formula  functional  remark  BDE at 0 K [eV]
dissociation of SeF2 into SeF and F in the gas phase  r2SCAN-D4//ωB97X-D3(BJ)  not checked against measurements  3.57